Relaxed structures from a DFT study of Pt on B's site in Al7BN8 (Cm)

They can include metastable forms and reference structures, such as a clean host or a free molecule. Learned potentials proposed many of the starting structures, and made any amorphous part.

A periodic cell (Al105B14N120Pt, charge -2, atomic moments summing to 0.8 μB), relaxed in r2SCAN:
240
Lattice="9.7746 -9.1373 5.2844 -9.7746 -9.1373 -5.2844 4.8652 -9.1373 -10.5552" pbc="T T T"
N -1.665 -16.286 -13.358
N -1.673 -20.248 -13.349
Al -4.877 -16.702 -13.161
Al 0.032 -22.852 -13.122
Al 0.03 -13.697 -13.122
Pt -2.334 -18.259 -12.688
N 0.86 -21.35 -12.273
N 0.58 -18.273 -12.271
N -4.254 -15.204 -12.276
N 0.861 -15.197 -12.272
Al -2.415 -15.097 -12.246
N 2.995 -21.326 -10.672
N 2.996 -15.222 -10.671
N -1.92 -12.165 -10.665
Al -4.91 -15.229 -10.562
Al -0.025 -12.181 -10.557
Al 4.861 -9.136 -10.55
N 3.116 -24.355 -10.544
Al 0.113 -21.318 -10.534
Al -0.03 -18.273 -10.483
N 3.119 -18.274 -10.537
N -1.767 -15.211 -10.517
Al 0.114 -15.23 -10.534
N 3.116 -12.193 -10.544
N -1.798 -18.275 -10.117
N 5.461 -25.897 -9.658
Al 2.472 -10.705 -9.654
N 5.461 -10.65 -9.657
Al 2.48 -22.869 -9.647
N 5.494 -22.821 -9.633
N 0.644 -19.802 -9.625
Al 2.498 -19.774 -9.645
N 5.483 -19.819 -9.632
Al 2.497 -16.773 -9.644
N -4.304 -16.711 -9.624
Al -2.413 -16.688 -9.564
N 0.644 -16.745 -9.625
N 5.483 -16.73 -9.632
N -4.284 -13.725 -9.64
Al -2.402 -13.72 -9.63
N 0.601 -13.675 -9.636
Al 2.481 -13.679 -9.646
N 5.494 -13.727 -9.633
N 0.594 -10.684 -9.645
Al 4.935 -22.837 -7.859
Al 0.046 -19.818 -7.866
Al 4.94 -19.778 -7.853
Al 9.823 -19.804 -7.85
Al 4.94 -16.77 -7.853
Al 0.045 -16.729 -7.866
Al -4.819 -13.689 -7.86
Al 0.057 -13.717 -7.858
Al 4.935 -13.711 -7.859
Al -4.821 -10.666 -7.864
Al 4.895 -10.711 -7.878
Al 0.085 -10.644 -7.857
N 3.02 -22.949 -7.808
N 7.891 -22.589 -7.764
N 7.911 -19.889 -7.798
N 3.029 -19.666 -7.797
N 3.029 -16.881 -7.797
N 7.911 -16.658 -7.797
Al 9.823 -16.745 -7.85
N 7.892 -13.956 -7.765
N -1.855 -13.811 -7.79
N 3.02 -13.599 -7.808
N -6.737 -10.782 -7.836
N 2.978 -10.844 -7.815
N -1.838 -10.53 -7.801
N 2.98 -7.43 -7.814
N -1.873 -16.549 -7.717
N 0.645 -21.322 -6.986
Al 2.484 -21.315 -6.986
N 5.682 -21.3 -7.014
B 7.335 -21.296 -7.016
N 10.416 -21.315 -6.99
N 0.797 -18.274 -7.023
B 2.439 -18.274 -7.009
N 5.531 -18.274 -6.986
Al 7.37 -18.274 -6.972
N 10.58 -18.274 -7.009
B 7.335 -15.253 -7.015
N -4.082 -15.216 -7
B -2.433 -15.232 -6.969
N 0.644 -15.226 -6.986
Al 2.484 -15.234 -6.986
N 5.683 -15.248 -7.014
N 10.416 -15.234 -6.99
Al 7.36 -12.313 -6.962
B -7.313 -12.196 -7.009
N -4.229 -12.176 -7.001
Al -2.388 -12.171 -6.978
N 0.8 -12.191 -7.013
B 2.427 -12.177 -7.017
N 5.52 -12.207 -6.992
N -4.047 -9.136 -7.031
B -2.414 -9.137 -7.01
N 0.696 -9.137 -7.002
Al 2.569 -9.137 -6.982
N 5.251 -9.139 -7.03
N -6.804 -12.191 -5.49
N 2.966 -18.274 -5.408
N 12.731 -18.274 -5.39
N -1.921 -15.208 -5.36
N 7.855 -15.246 -5.382
N 2.963 -12.182 -5.401
N -1.858 -9.137 -5.422
N 2.963 -6.091 -5.401
N 3.128 -21.317 -5.263
Al 5.007 -21.315 -5.257
Al 0.112 -18.274 -5.264
Al 4.868 -18.274 -5.273
Al 9.884 -18.274 -5.253
Al -0.021 -15.223 -5.272
N 3.128 -15.231 -5.263
Al 5.007 -15.233 -5.257
Al 9.75 -15.23 -5.272
Al -4.906 -12.156 -5.281
N -1.742 -12.186 -5.256
Al 0.128 -12.189 -5.257
Al 4.865 -12.182 -5.278
N -6.605 -9.137 -5.316
Al -4.733 -9.137 -5.269
Al 0.033 -9.137 -5.288
Al 0.128 -6.085 -5.257
N 8.009 -18.274 -5.248
N 8.007 -12.199 -5.232
N 3.082 -9.136 -5.208
Al 4.973 -9.137 -5.227
N 0.6 -19.821 -4.365
Al 2.483 -19.829 -4.377
N 5.494 -19.768 -4.357
Al 7.376 -19.761 -4.355
Al -2.397 -16.779 -4.363
N 5.494 -16.78 -4.357
Al 7.377 -16.787 -4.354
N 0.601 -16.727 -4.365
Al 2.483 -16.719 -4.377
N 10.369 -16.727 -4.36
Al 12.247 -16.705 -4.368
Al -2.409 -13.653 -4.354
N 0.615 -13.733 -4.359
Al 2.494 -13.735 -4.377
N 5.49 -13.686 -4.356
N 10.374 -13.736 -4.352
N -4.201 -10.675 -4.397
Al -2.348 -10.678 -4.385
Al -7.283 -10.63 -4.401
Al 2.482 -10.634 -4.35
Al -7.283 -7.644 -4.402
N -4.199 -7.6 -4.399
Al -2.347 -7.596 -4.386
Al 2.482 -7.638 -4.35
N 0.616 -4.541 -4.359
Al 2.494 -4.538 -4.377
N -4.299 -13.663 -4.349
Al 7.373 -13.691 -4.346
N 5.47 -10.7 -4.339
Al 7.362 -10.724 -4.278
N 0.602 -10.643 -4.348
N 0.602 -7.631 -4.348
Al 0.071 -16.762 -2.583
Al 9.86 -16.766 -2.572
Al 4.954 -16.744 -2.58
N 3.037 -16.629 -2.552
Al 0.076 -13.692 -2.585
Al 4.956 -13.72 -2.576
Al 9.831 -13.694 -2.574
Al -4.75 -10.721 -2.622
Al 0.068 -10.669 -2.57
Al 4.948 -10.654 -2.564
Al -4.745 -7.551 -2.623
Al 0.067 -7.605 -2.571
Al 4.949 -7.618 -2.565
Al 0.076 -4.582 -2.586
N -1.848 -16.878 -2.52
N 7.936 -16.88 -2.516
N 3.04 -13.813 -2.544
N -1.835 -13.581 -2.523
N 7.92 -13.6 -2.506
N -1.845 -10.774 -2.52
N 3.033 -10.534 -2.504
N 3.033 -7.738 -2.504
N -1.845 -7.5 -2.52
N -1.835 -4.692 -2.522
N 3.039 -4.459 -2.543
N 7.902 -10.862 -2.431
N 0.815 -15.223 -1.756
N 0.815 -3.05 -1.756
N 0.658 -18.273 -1.72
Al 2.504 -18.274 -1.731
Al -2.384 -15.225 -1.71
B 2.462 -15.213 -1.724
N 5.545 -15.234 -1.716
Al 7.387 -15.238 -1.693
N 10.575 -15.22 -1.729
B 12.203 -15.233 -1.733
B -2.416 -12.204 -1.701
N 0.663 -12.183 -1.715
Al 2.504 -12.186 -1.699
N 5.693 -12.193 -1.716
B 7.341 -12.178 -1.684
Al -2.414 -9.137 -1.701
N 0.825 -9.137 -1.732
B 2.455 -9.137 -1.71
N 5.543 -9.136 -1.712
Al 7.387 -9.136 -1.714
B -2.417 -6.067 -1.701
N 0.663 -6.091 -1.715
Al 2.504 -6.087 -1.699
Al -2.384 -3.048 -1.71
N 2.97 -15.22 -0.209
N 7.854 -12.203 -0.075
N 2.985 -9.137 -0.115
Al 4.868 -15.255 0.004
Al 0.132 -15.219 0.006
N 8.033 -15.224 0.028
Al 0.017 -12.188 0.006
N 3.129 -12.188 0.032
Al 5.005 -12.194 0.034
Al 9.753 -12.188 0.012
Al 0.129 -9.137 0.02
Al 4.885 -9.136 0.004
N 8.009 -9.136 0.031
Al 0.017 -6.086 0.006
N 3.129 -6.086 0.032
Al 5.005 -6.08 0.034
Al 0.132 -3.054 0.006
Al 7.365 -13.757 0.931
Al 2.511 -13.7 0.923
N 5.475 -13.748 0.936
Al 2.5 -10.69 0.918
N 5.495 -10.637 0.926
Al 7.377 -10.632 0.921
Al 2.499 -7.584 0.918
N 5.495 -7.636 0.926
Al 2.511 -4.574 0.923
Al 9.846 -10.648 2.702
N 7.926 -10.533 2.764
B 7.344 -9.137 3.57

A periodic cell (Al105B14N120Pt, atomic moments summing to 0.8 μB), relaxed in r2SCAN:
240
Lattice="9.7746 -9.1373 5.2844 -9.7746 -9.1373 -5.2844 4.8652 -9.1373 -10.5552" pbc="T T T"
N -1.73 -20.194 -13.306
N -1.729 -16.351 -13.313
Al -4.846 -16.696 -13.158
Al 0.037 -13.66 -13.127
Pt -2.125 -18.27 -12.45
N 0.837 -21.372 -12.27
N 0.406 -18.273 -12.302
N -4.252 -15.2 -12.27
N 0.838 -15.177 -12.271
Al -2.42 -15.06 -12.244
N 2.975 -21.334 -10.672
N 2.974 -15.217 -10.672
N -1.92 -12.165 -10.667
Al 4.867 -21.325 -10.552
N 3.062 -18.276 -10.554
Al -4.913 -15.222 -10.557
Al 4.867 -15.226 -10.552
N 3.117 -24.367 -10.532
Al 0.108 -21.336 -10.525
N -1.77 -15.209 -10.524
Al 0.108 -15.215 -10.526
Al -0.023 -12.171 -10.549
N 3.118 -12.183 -10.532
Al 4.869 -9.138 -10.548
Al -0.006 -18.275 -10.446
N -1.839 -18.277 -10.23
N 5.486 -25.902 -9.645
Al 2.475 -22.882 -9.639
N 5.486 -22.819 -9.631
N 0.623 -19.804 -9.621
Al 2.489 -19.784 -9.637
N 5.46 -19.816 -9.636
Al 2.488 -16.767 -9.638
N -4.297 -16.712 -9.629
Al -2.419 -16.66 -9.558
N 0.622 -16.747 -9.62
N 5.46 -16.736 -9.636
N -4.283 -13.727 -9.641
Al -2.401 -13.713 -9.627
N 0.598 -13.669 -9.63
Al 2.477 -13.669 -9.638
N 5.486 -13.732 -9.631
N 0.601 -10.68 -9.631
Al 2.478 -10.692 -9.646
N 5.487 -10.648 -9.644
Al 4.931 -22.833 -7.856
Al 4.934 -19.779 -7.85
Al 4.934 -16.773 -7.85
Al 9.82 -16.755 -7.85
Al -4.824 -13.699 -7.864
Al 0.062 -13.713 -7.851
Al 4.931 -13.718 -7.856
Al -4.822 -10.671 -7.864
Al 4.93 -10.715 -7.872
Al 0.066 -10.648 -7.855
N 3.02 -22.965 -7.799
N 7.897 -22.589 -7.778
N 7.903 -19.891 -7.8
Al 0.058 -19.825 -7.843
Al 9.82 -19.796 -7.85
N 3.021 -19.671 -7.796
N 3.021 -16.881 -7.796
Al 0.057 -16.727 -7.843
N 7.904 -16.661 -7.799
N 7.896 -13.961 -7.777
N -1.851 -13.822 -7.79
Al 9.812 -13.753 -7.841
N 3.02 -13.587 -7.798
N -6.737 -10.784 -7.812
N 3.02 -10.799 -7.803
N -1.852 -10.533 -7.797
N 3.019 -7.478 -7.803
N -1.862 -16.582 -7.734
N 0.648 -21.331 -6.981
Al 2.487 -21.32 -6.976
N 5.683 -21.302 -7.013
B 7.334 -21.283 -7.017
N 10.418 -21.299 -6.98
N 0.798 -18.276 -7.015
B 2.436 -18.276 -6.997
N 5.525 -18.276 -6.984
Al 7.363 -18.276 -6.967
N 10.584 -18.276 -7.003
B 7.334 -15.268 -7.018
N 10.417 -15.252 -6.979
N -4.079 -15.226 -7.008
B -2.436 -15.233 -6.97
N 0.649 -15.221 -6.981
Al 2.487 -15.232 -6.976
N 5.683 -15.25 -7.013
Al 7.355 -12.352 -6.959
B -7.316 -12.213 -7.014
N -4.23 -12.186 -7.009
Al -2.391 -12.182 -6.981
N 0.812 -12.181 -7.011
B 2.438 -12.181 -6.996
N 5.523 -12.212 -6.985
N -4.067 -9.138 -7.023
B -2.431 -9.138 -7.008
N 0.665 -9.139 -6.996
Al 2.506 -9.139 -6.985
N 5.552 -9.135 -7.039
N -6.793 -12.224 -5.478
N 2.964 -18.276 -5.402
N 12.744 -18.275 -5.386
N 7.854 -15.25 -5.382
N -1.919 -15.219 -5.373
N 2.964 -12.182 -5.399
N -1.888 -9.138 -5.416
N 2.963 -6.094 -5.4
N 3.128 -21.321 -5.254
Al 5.006 -21.314 -5.255
Al 0.117 -18.276 -5.251
Al 4.864 -18.276 -5.271
Al -0.018 -15.227 -5.267
N 3.128 -15.23 -5.254
Al 5.006 -15.236 -5.255
Al 9.75 -15.243 -5.264
Al -4.895 -12.191 -5.299
N -1.748 -12.19 -5.256
Al 0.125 -12.187 -5.255
Al 4.862 -12.192 -5.272
Al -4.748 -9.138 -5.265
Al 0.002 -9.139 -5.284
N 3.124 -9.138 -5.251
Al 0.125 -6.09 -5.255
N 8.011 -18.276 -5.246
Al 9.885 -18.276 -5.249
N 8.005 -12.206 -5.237
N -6.634 -9.138 -5.244
Al 5.007 -9.138 -5.228
Al -7.28 -7.572 -4.452
N 0.605 -19.825 -4.357
Al 2.487 -19.83 -4.366
N 5.489 -19.769 -4.354
Al 7.369 -19.761 -4.355
Al -2.398 -16.784 -4.358
N 5.489 -16.782 -4.354
Al 7.369 -16.791 -4.355
N 0.606 -16.727 -4.357
Al 2.487 -16.721 -4.366
Al 12.252 -16.721 -4.362
N -4.295 -13.68 -4.35
Al -2.405 -13.668 -4.357
N 0.608 -13.731 -4.356
Al 2.486 -13.738 -4.373
N 5.492 -13.687 -4.356
Al -7.279 -10.702 -4.449
N -4.232 -10.692 -4.404
Al -2.37 -10.687 -4.394
N 0.597 -10.636 -4.351
Al 2.482 -10.629 -4.361
N -4.232 -7.583 -4.406
Al -2.369 -7.59 -4.394
N 0.597 -7.642 -4.351
Al 2.482 -7.647 -4.362
N 0.607 -4.546 -4.357
Al 2.485 -4.538 -4.372
N 10.376 -16.735 -4.347
Al 7.373 -13.703 -4.342
N 10.371 -13.745 -4.346
Al 7.355 -10.755 -4.273
N 5.478 -10.701 -4.344
Al 0.075 -16.765 -2.578
Al 9.84 -16.767 -2.571
Al 4.953 -16.741 -2.58
Al 0.069 -13.693 -2.583
Al 4.951 -13.714 -2.58
Al 9.836 -13.702 -2.567
Al -4.755 -10.786 -2.644
Al 0.046 -10.664 -2.575
Al 4.94 -10.652 -2.565
Al 0.046 -7.613 -2.575
Al 4.94 -7.624 -2.565
Al -4.753 -7.487 -2.646
Al 0.069 -4.584 -2.583
N -1.843 -16.881 -2.517
N 7.923 -16.881 -2.513
N 3.037 -16.628 -2.527
N 3.032 -13.813 -2.538
N -1.846 -13.585 -2.515
N 7.922 -13.592 -2.505
N -1.893 -10.769 -2.523
N 3.026 -10.531 -2.518
N 3.026 -7.746 -2.519
N -1.893 -7.507 -2.523
N -1.845 -4.69 -2.516
N 3.032 -4.462 -2.537
N 7.913 -10.832 -2.449
N 0.664 -18.275 -1.71
Al 2.506 -18.275 -1.706
Al -2.384 -15.238 -1.702
N 0.816 -15.222 -1.746
B 2.457 -15.201 -1.732
N 5.545 -15.226 -1.725
Al 7.384 -15.233 -1.697
N 10.586 -15.234 -1.726
B 12.212 -15.232 -1.712
B -2.432 -12.227 -1.698
N 0.645 -12.177 -1.718
Al 2.489 -12.177 -1.706
N 5.695 -12.187 -1.723
B 7.338 -12.182 -1.685
Al -2.461 -9.138 -1.717
N 0.804 -9.139 -1.734
B 2.445 -9.138 -1.716
N 5.538 -9.138 -1.712
Al 7.379 -9.138 -1.688
N 0.645 -6.1 -1.718
Al 2.489 -6.1 -1.706
B -2.431 -6.049 -1.698
N 0.816 -3.055 -1.745
Al -2.383 -3.038 -1.702
N 2.982 -15.188 -0.195
N 7.855 -12.195 -0.089
N 2.973 -9.139 -0.125
Al 0.125 -15.219 0.012
Al 4.88 -15.222 -0.016
N 8.026 -15.224 0.028
N 3.125 -12.171 0.022
Al 5.003 -12.179 0.029
Al 9.756 -12.188 0.017
Al 0.097 -9.139 0.012
Al 4.875 -9.139 0.006
N 8.015 -9.138 0.039
N 3.124 -6.106 0.022
Al 5.003 -6.098 0.029
Al 0.126 -3.057 0.013
Al 2.5 -13.663 0.916
N 5.48 -13.734 0.934
Al 7.371 -13.746 0.928
Al 2.483 -10.682 0.913
N 5.495 -10.634 0.928
Al 7.377 -10.63 0.927
Al 2.483 -7.595 0.913
N 5.495 -7.644 0.928
Al 2.5 -4.614 0.917
Al 9.85 -10.65 2.707
N 7.932 -10.533 2.767
B 7.348 -9.138 3.568

A periodic cell (Al105B14N120Pt, charge +2, atomic moments summing to 0.8 μB), relaxed in r2SCAN with forces of up to 0.16 eV/Å left:
240
Lattice="9.7746 -9.1373 5.2844 -9.7746 -9.1373 -5.2844 4.8652 -9.1373 -10.5552" pbc="T T T"
N -1.735 -20.057 -13.248
Al -4.87 -16.684 -13.162
N -1.736 -16.505 -13.231
Al 0.056 -22.898 -13.134
Al 0.056 -13.655 -13.133
Pt -2.139 -18.286 -12.362
N 0.828 -21.375 -12.267
N 0.45 -18.278 -12.285
N -4.247 -15.212 -12.269
N 0.827 -15.178 -12.266
Al -2.426 -15.061 -12.234
N 2.968 -21.335 -10.668
N 2.969 -15.217 -10.669
N -1.922 -12.171 -10.679
Al -4.922 -15.221 -10.552
Al -0.023 -12.17 -10.55
Al 4.856 -9.139 -10.552
N 3.117 -24.372 -10.526
Al 0.119 -21.344 -10.519
Al 4.864 -21.325 -10.548
N 3.065 -18.276 -10.537
N -1.765 -15.217 -10.527
Al 0.118 -15.207 -10.517
Al 4.864 -15.228 -10.549
N 3.116 -12.18 -10.526
N -1.829 -18.267 -10.366
Al 0.077 -18.274 -10.444
N 5.489 -25.908 -9.633
Al 2.474 -22.888 -9.634
N 5.485 -22.82 -9.628
N 0.623 -19.806 -9.613
Al 2.503 -19.79 -9.622
N 5.46 -19.819 -9.631
Al 2.504 -16.761 -9.622
N -4.293 -16.72 -9.627
N 0.625 -16.744 -9.613
N 5.46 -16.733 -9.632
N -4.28 -13.734 -9.641
Al -2.401 -13.708 -9.628
N 0.594 -13.666 -9.624
Al 2.474 -13.664 -9.634
N 5.485 -13.732 -9.629
N 0.594 -10.68 -9.629
Al 2.465 -10.689 -9.648
N 5.488 -10.646 -9.635
Al -2.432 -16.633 -9.548
Al 4.93 -22.833 -7.855
Al -4.825 -13.7 -7.864
Al 4.93 -13.72 -7.855
Al -4.818 -10.676 -7.866
Al 4.904 -10.734 -7.88
Al 0.057 -10.647 -7.854
N 3.021 -22.971 -7.793
N 7.915 -22.639 -7.799
N 7.903 -19.907 -7.797
Al 0.073 -19.82 -7.829
Al 4.94 -19.781 -7.846
Al 9.823 -19.798 -7.849
N 3.026 -19.675 -7.786
N 3.027 -16.878 -7.786
Al 4.941 -16.772 -7.846
Al 9.823 -16.755 -7.849
Al 0.074 -16.732 -7.829
N -1.847 -16.614 -7.757
N 7.903 -16.646 -7.797
N 7.915 -13.918 -7.8
N -1.854 -13.833 -7.791
Al 0.063 -13.713 -7.845
N 3.022 -13.582 -7.792
N -6.736 -10.791 -7.8
N 3.017 -10.79 -7.799
N -1.858 -10.534 -7.799
N 3.017 -7.489 -7.798
N 0.651 -21.331 -6.98
Al 2.489 -21.324 -6.968
N 5.693 -21.311 -7.009
B 7.325 -21.278 -6.996
N 10.419 -21.301 -6.978
N 0.811 -18.276 -7.008
B 2.444 -18.276 -6.985
N 5.528 -18.277 -6.984
Al 7.365 -18.277 -6.971
N 10.581 -18.277 -7.002
B 7.326 -15.274 -6.998
N 10.419 -15.252 -6.979
N -4.073 -15.229 -7.011
B -2.442 -15.216 -6.97
N 0.652 -15.221 -6.979
Al 2.49 -15.229 -6.968
N 5.694 -15.242 -7.009
Al 7.349 -12.356 -6.954
B -7.321 -12.207 -7.026
N -4.229 -12.19 -7.009
Al -2.391 -12.183 -6.984
N 0.811 -12.179 -7.008
B 2.432 -12.189 -6.989
N 5.528 -12.204 -6.985
N -4.072 -9.138 -7.025
B -2.439 -9.138 -7.01
N 0.648 -9.139 -6.99
Al 2.481 -9.139 -6.981
N 5.578 -9.142 -7.012
N 2.968 -18.276 -5.393
N 12.739 -18.276 -5.383
N -1.916 -15.228 -5.387
N 7.852 -15.242 -5.394
N -6.782 -12.227 -5.446
N 2.962 -12.178 -5.396
N -1.907 -9.138 -5.41
N 2.96 -6.099 -5.396
Al 5.004 -21.317 -5.25
Al 4.867 -18.276 -5.271
Al -0.014 -15.229 -5.265
Al 5.005 -15.235 -5.25
Al 9.751 -15.244 -5.267
Al -4.881 -12.204 -5.3
N -1.752 -12.197 -5.259
Al 0.121 -12.19 -5.254
Al 4.854 -12.193 -5.268
Al -4.744 -9.139 -5.272
Al -0.012 -9.139 -5.279
Al 0.12 -6.087 -5.255
N 3.13 -21.325 -5.247
Al 0.122 -18.276 -5.245
N 8.008 -18.275 -5.25
Al 9.88 -18.275 -5.249
N 3.131 -15.226 -5.247
N 8.009 -12.193 -5.247
N -6.636 -9.139 -5.236
N 3.107 -9.139 -5.248
Al 4.963 -9.138 -5.194
Al -7.295 -10.701 -4.487
Al -7.293 -7.58 -4.48
N 0.608 -19.825 -4.352
Al 2.488 -19.832 -4.364
N 5.489 -19.771 -4.354
Al 7.367 -19.759 -4.358
Al -2.397 -16.788 -4.355
N 5.489 -16.78 -4.354
Al 7.367 -16.792 -4.358
N 0.608 -16.727 -4.351
Al 2.489 -16.719 -4.363
Al 12.239 -16.725 -4.363
N -4.28 -13.686 -4.354
Al -2.395 -13.678 -4.359
N 0.605 -13.732 -4.352
Al 2.482 -13.738 -4.366
N 5.495 -13.68 -4.356
N -4.243 -10.694 -4.4
Al -2.366 -10.695 -4.399
Al 2.464 -10.633 -4.356
N -4.246 -7.583 -4.398
Al -2.368 -7.582 -4.399
Al 2.464 -7.644 -4.356
N 0.604 -4.546 -4.353
Al 2.481 -4.538 -4.367
N 10.369 -16.733 -4.344
Al 7.374 -13.704 -4.345
N 10.367 -13.748 -4.34
Al 7.344 -10.776 -4.267
N 5.484 -10.693 -4.344
N 0.583 -10.636 -4.348
N 0.583 -7.641 -4.349
Al 0.073 -16.766 -2.575
Al 9.831 -16.767 -2.57
Al 4.956 -16.738 -2.581
Al 0.071 -13.696 -2.578
Al 4.95 -13.714 -2.579
Al 9.837 -13.701 -2.561
Al -4.688 -10.772 -2.632
Al 0.048 -10.669 -2.571
Al 4.933 -10.652 -2.556
Al 0.047 -7.609 -2.571
Al 4.932 -7.624 -2.556
Al -4.688 -7.508 -2.629
Al 0.07 -4.582 -2.579
N -1.842 -16.883 -2.514
N 7.916 -16.879 -2.515
N 3.038 -16.622 -2.514
N 3.031 -13.822 -2.527
N -1.844 -13.587 -2.513
N 7.919 -13.58 -2.508
N -1.902 -10.781 -2.517
N 7.928 -10.798 -2.475
N 3.022 -10.532 -2.521
N 3.022 -7.747 -2.521
N -1.903 -7.497 -2.518
N -1.845 -4.691 -2.514
N 3.031 -4.456 -2.529
N 0.667 -18.276 -1.703
Al 2.506 -18.276 -1.713
Al -2.382 -15.242 -1.699
N 0.824 -15.226 -1.735
B 2.452 -15.21 -1.741
N 5.545 -15.223 -1.724
Al 7.383 -15.231 -1.701
N 10.584 -15.236 -1.724
B 12.206 -15.226 -1.705
B -2.422 -12.227 -1.697
N 0.642 -12.179 -1.714
Al 2.486 -12.178 -1.704
N 5.702 -12.185 -1.727
B 7.331 -12.198 -1.686
Al -2.417 -9.14 -1.706
N 0.796 -9.139 -1.732
B 2.436 -9.139 -1.714
N 5.538 -9.138 -1.711
Al 7.378 -9.138 -1.675
B -2.423 -6.05 -1.697
N 0.642 -6.099 -1.715
Al 2.486 -6.1 -1.705
N 0.823 -3.052 -1.736
Al -2.383 -3.036 -1.699
N 2.993 -15.19 -0.156
N 7.858 -12.186 -0.104
N 2.97 -9.139 -0.125
Al 0.119 -15.217 0.015
Al 4.893 -15.21 -0.015
N 8.021 -15.218 0.025
N 3.129 -12.168 0.018
Al 5.007 -12.177 0.03
Al 9.76 -12.185 0.018
Al 0.107 -9.139 0.021
Al 4.873 -9.139 0.009
N 8.019 -9.139 0.041
N 3.129 -6.111 0.017
Al 5.007 -6.101 0.029
Al 0.118 -3.061 0.013
N 5.494 -13.729 0.931
Al 7.38 -13.736 0.925
Al 2.499 -13.65 0.909
Al 2.484 -10.682 0.913
N 5.495 -10.633 0.928
Al 7.377 -10.627 0.929
Al 2.484 -7.596 0.913
N 5.496 -7.644 0.928
Al 2.499 -4.628 0.907
Al 9.848 -10.649 2.709
N 7.932 -10.532 2.77
B 7.344 -9.139 3.567

A periodic cell (Al42B5N48Pt, charge -3), relaxed in r2SCAN with forces of up to 0.20 eV/Å left:
96
Lattice="9.7657 0 0.0055 4.8829 -9.1373 0.0027 -0.0177 0 -10.5579" pbc="T T T"
Al 9.881 -9.134 -10.55
Al 4.988 -6.069 -10.538
Al 9.718 -6.11 -10.531
N 12.88 -6.072 -10.529
N 7.997 -3.061 -10.532
Al 9.87 -3.065 -10.54
Al 4.831 -3.017 -10.531
Al 7.364 -7.662 -9.672
N 5.461 -7.619 -9.66
N 10.406 -7.605 -9.671
Al 12.255 -7.579 -9.651
Al 7.377 -1.553 -9.651
Al 2.478 -1.481 -9.688
N 5.531 -1.521 -9.678
N 10.339 -1.515 -9.665
Al 2.472 -4.577 -9.626
N 10.346 -4.603 -9.621
N 5.459 -4.526 -9.623
Al 7.349 -4.548 -9.626
N 8.092 -7.144 -8.077
N 3.238 -2.098 -8.142
Al 4.898 -7.576 -7.869
Al 9.848 -7.649 -7.871
Al 4.958 -1.482 -7.88
Al 9.797 -1.546 -7.865
N 12.749 -7.459 -7.819
N 2.997 -4.817 -7.777
Al 9.789 -4.589 -7.843
Al 4.9 -4.537 -7.844
N 7.884 -4.338 -7.781
N 7.875 -1.684 -7.819
Pt 2.743 -0.075 -7.6
N 5.171 -9.125 -7.011
N 5.516 -6.062 -6.994
N 10.594 -6.098 -7.002
B 12.197 -6.128 -7.046
Al 7.352 -5.962 -6.979
Al 2.466 -3.189 -6.981
N 10.4 -3.068 -6.99
N 5.717 -3.033 -7.002
B 7.314 -3.013 -7.046
N 10.525 -9.133 -6.931
Al 7.517 -0.003 -6.947
N 12.758 -6.107 -5.359
N 7.877 -3.032 -5.361
Al 4.872 -6.098 -5.276
N 8.006 -6.068 -5.251
Al 9.891 -6.097 -5.265
N 3.126 -3.066 -5.257
Al 5.012 -3.036 -5.266
Al 9.756 -3.036 -5.272
Al 4.975 -9.133 -5.231
Al 9.799 -9.135 -5.213
N 12.863 -9.136 -5.146
N 8.014 -9.133 -4.889
Al 2.497 -4.562 -4.369
N 5.497 -4.59 -4.359
Al 7.378 -4.575 -4.362
N 10.381 -4.543 -4.358
N 5.496 -7.576 -4.341
Al 7.385 -7.559 -4.32
N 10.409 -7.592 -4.321
Al 12.259 -7.63 -4.329
Al 2.502 -1.571 -4.329
N 10.379 -1.554 -4.343
N 5.527 -1.539 -4.324
Al 7.378 -1.506 -4.333
Al 4.954 -7.612 -2.572
Al 9.819 -7.587 -2.574
Al 4.945 -4.553 -2.583
Al 9.828 -4.578 -2.583
Al 4.934 -1.545 -2.577
Al 9.839 -1.52 -2.571
N 12.808 -7.737 -2.484
N 7.904 -7.404 -2.488
N 7.918 -4.657 -2.534
N 3.037 -4.479 -2.544
N 3.019 -1.729 -2.497
N 7.928 -1.398 -2.487
Al 7.393 -9.136 -1.789
N 10.59 -9.134 -1.754
N 5.55 -9.134 -1.735
B 12.232 -9.136 -1.711
N 5.689 -6.072 -1.737
B 7.348 -6.082 -1.704
N 10.416 -6.08 -1.698
Al 12.257 -6.089 -1.687
B 2.466 -3.055 -1.715
N 5.532 -3.05 -1.7
N 10.57 -3.059 -1.74
Al 7.372 -3.044 -1.689
N 7.839 -6.063 -0.173
N 2.954 -3.073 -0.196
N 8.04 -9.135 -0.095
N 12.773 -9.134 -0.124
Al 4.896 -9.134 -0.005
